Computed values

crystal, space group, functional, lowest zone-centre optic mode frequency (negative when imaginary) [cm^-1]
InNb2, #63, MACE-MPA-0 (machine-learned potential), 34.78